DFT results

* Pt2AgAu in P2/m, no. 10: DFT (r2SCAN) mean atomic volume 16 Å3/atom
* BaSrPdGa in R3m, at 6 GPa: PET-OMAD-S (machine-learned potential) mean atomic volume 25 Å3/atom